With HSE06 on r²SCAN geometries, we obtain for an O atom (neighbours Ga at 1.86 Å (which has 4 O), Ga at 1.94 Å (5 O), Zn at 1.96 Å (4 O); 3.16 Å from the defect) at an O vacancy (charge +1; the missing O was bonded to 3 Ga; nearest metals Ga at 1.7 Å, Ga at 1.9 Å, Ga at 2.6 Å, Ga at 3.4 Å and Zn at 3.4 Å) in non-crystalline In–Ga–Zn oxide with [In]:[Ga]:[Zn] = 1:2:1 (remark: not checked against measurements; a learned potential made the glass; this form is never the stable one in HSE06) a Fermi contact coupling A_iso of ¹⁷O of -34.0 MHz, a principal ¹⁷O hyperfine coupling constant of smallest magnitude of -22.4 MHz, an intermediate-magnitude principal value of the ¹⁷O hyperfine tensor of -22.5 MHz and a principal ¹⁷O hyperfine coupling constant of largest magnitude of -57.1 MHz.